{"compound": "Sc2CuAsS2", "space_group": "R3m", "method": "r2SCAN+rVV10", "E_f [eV per atom]": -1.53}